DFT results

With ωB97M-V/SMD//B3LYP-D4, we obtain for the third transition state in the aqueous cleavage of the Si-O bond of Si(OSiH3)(OH)F-OSiH3 (a cluster model of SiO2) by F⁻ with NH4⁺ (3 further explicit waters, etchant at 1 mol/L, its parts already together, associative path; at this point: Si-O breaks) a Si-O Wiberg bond order (bond to the leaving group) of 0.21, an intrinsic atomic orbital charge on the central Si of 2.00 e and an intrinsic atomic orbital charge on the leaving O of -0.87 e.

With r²SCAN+rVV10, we obtain for a C atom (bonded to H and 2 O) of intact adsorbed HCOOH on fluorinated wurtzite ZnO(10-10) with 11.9 F per nm² (coverage 0.75 × 10¹⁴ cm⁻²) (remark: the surface is metastable, as it has a lower form; at best metastable, as a reacted form is lower) a bond length C-H of 1.09 Å, a shortest bond length C-O of 1.23 Å, a longest bond length C-O of 1.29 Å and a height above the adsorbate-free surface's top heavy atom of 0.9 Å.

With HSE06 on r²SCAN geometries, we obtain for an O atom (bonded to 1 In, 1 Ga and 1 Zn; 2.66 Å from the defect) at interstitial H (charge -1; as H on metal; nearest metals Zn at 1.7 Å, In at 1.9 Å, Zn at 2.5 Å, Ga at 2.9 Å and In at 3.2 Å) in a-InGaZnO (In:Ga:Zn = 5:1:3) (remark: such values missed their lab check; a learned potential made the glass; usually not the lowest form at this charge) a quadrupole coupling C_Q of ¹⁷O of 5.37 MHz.

Calculations on the first transition state in the aqueous cleavage of the Si-C bond of Si(OH)3-CH2F (a cluster model of a low-k film, as made or after a plasma) by HF2⁻ (3 further explicit waters, etchant at 1 mol/L, associative path; at this point: Si-F forms and H transfer) with B3LYP-D4/C-PCM yield a Si-C distance (bond to the leaving group) of 1.894 Å, a magnitude of the imaginary frequency of 108 cm-1, a Si-F distance (forming bond) of 2.216 Å and an angle between the forming bond and the bond to the leaving group of 78 degrees.

With DFT-HSE06, we obtain for the oxygen vacancy (V_O) close to the interface of gallium-terminated GaAs(001) with HfO₂ (0.4 Å into the amorphous HfO2 from interface 2, the lower cation-terminated (001) face of GaAs against HfO2, at a site bonded to 2 Ga + 1 Hf) (remark: one site in one model; a metastable level; a lower structure may be missing; this method missed its lab check) a transition level above valence band of GaAs (+2/+1) of 0.37 eV, a transition level below conduction band of GaAs (+2/+1) of 0.87 eV, a transition level above valence band of amorphous HfO2 (+2/+1) of 2.57 eV and a transition level below conduction band of amorphous HfO2 (+2/+1) of 2.98 eV.

With DFT-r2SCAN, we obtain for an O atom (bonded to 4 In; 2.30 Å from the defect) at an O vacancy (charge +2; the missing O was bonded to 4 In; nearest metals In at 2.1 Å, In at 2.1 Å, In at 2.6 Å, In at 3.0 Å and In at 3.5 Å) in non-crystalline In₂O₃ (remark: not checked against measurements; a learned potential made the glass; without the cell's charged background, about 0.2 eV higher per unit of positive charge; with the core hole its sign may differ) an initial-state O 1s binding-energy shift (relative to its element's mean in the defect-free film) of 0.48 eV and an initial-state O 1s binding-energy shift (relative to the same atom without the defect) of 0.44 eV.

Calculations on Be on Zr's site in monoclinic ZrO2 (space group P21/c) (charge -1, spin 1/2, about C1 symmetry, nucleus: Zr with 7 O at 2.04 to 2.27 Å, 2.27 Å from the atom with the most spin) with DFT-HSE06 (remark: this charge is never the stable one; the isotropic part is numerically unsure by about 3 MHz; the isotropic part lacks core polarization) yield a principal ⁹¹Zr hyperfine value (smallest in size) of 5.69 MHz, a principal ⁹¹Zr hyperfine value (middle in size) of 5.82 MHz and a principal ⁹¹Zr hyperfine value (largest in size) of 7.32 MHz.

Calculations on adsorbed SiHI₂ on Si-terminated Mo₃Si(110) carrying 14.8 pre-adsorbed F per nm² (surface cell area 1.35 nm²) with rev-vdW-DF2 (remark: the surface itself rearranges; the layer rearranges into a higher form than its reference, and a lower one may exist; the layer has a lower arrangement that the search missed; may include a further rebuilding of the surface) yield a net Bader charge on the adsorbate of 0.21 e, a work function change on adsorption of -0.29 eV and a highest harmonic wavenumber of the adsorbate of 2166 cm-1.

Calculations on the band of the Ge-O stretch of OH bonded to Ge (one mode per cell) at the reacting site before the step Ge-O-H* + Hf(NMe2)4 → Ge-O-Hf(NMe2)3* + HNMe2 (earlier: GeCl4 binds at O-H and loses Cl as HCl, then H2O replaces the grafted group's Cl with OH, releasing HCl (three times)) on α-cristobalite SiO2(101) with 4.9 single silanols per nm² (1.6 nm² cell) with DFT-PBEsol yield a mean length of the stretching bonds of 1.764 Å.

Calculations on the reaction O-H* + WCl5 → O-WCl4* + HCl (first ligand exchange) on hydroxylated monoclinic HfO₂(-111) surface with terminal and bridging OH densities of 2.3 and 2.3 nm⁻², respectively (1.31 nm² surface cell) with transition-state theory on HSE06-D3(BJ)//r²SCAN+rVV10 (remark: r2SCAN+rVV10 missed its lab check on barriers; a higher saddle may lie on the way; other bonds change too) yield a log10 of the rate constant of crossing the barrier in s⁻¹ (from the adsorbed state, 100 °C) of -6.2, a log10 of the rate constant of crossing the barrier in s⁻¹ (from the adsorbed state, 200 °C) of -2.1, a log10 of the rate constant of crossing the barrier in s⁻¹ (from the adsorbed state, 300 °C) of 0.6 and a log10 of the rate constant of crossing the barrier in s⁻¹ (from the adsorbed state, 400 °C) of 2.5.

Calculations on a vacuum-separated Hf₀.₅Zr₀.₅O₂ (101) slab containing 6 cation planes and constructed from the tetragonal structure (space group P42/nmc) (indexed on a 3.6 × 3.6 × 5.2 Å cell, Hf and Zr in alternate planes, bare, doped with 1 N for O and 1 F for O per 45 Å² cell, dopants in the outermost cation layer) with r²SCAN on r²SCAN+rVV10 geometries (remark: not checked against measurements; the doped film is only metastable) yield a solution energy (taking up HF and NH3 and giving off H2O) of 1.071 eV per N and a change on doping in the vacuum-level step (face near the dopants minus far face) of -0.23 eV.

With DD-r²SCAN, we obtain for a Hf_Si-V_N pair in beta-silicon nitride (space group P6₃/m, No. 176) (global-minimum configuration found for each charge state) (remark: not checked against measurements) a relaxation volume (charge +1, Fermi level at the valence band top) of 5.2 Å³, a relaxation volume (charge +1, Fermi level at the conduction band bottom) of 7.4 Å³, a slope of the formation energy with tensile biaxial strain in the (001) plane (charge +1, Fermi level at the valence band top) of -123 meV/%, a slope of the formation energy with tensile strain under uniaxial stress along [100] (charge +1, Fermi level at the valence band top, minimum over orientations) of -116 meV/% and a slope of the formation energy with tensile strain under uniaxial stress along [100] (charge +1, Fermi level at the valence band top, maximum over orientations) of 40 meV/%.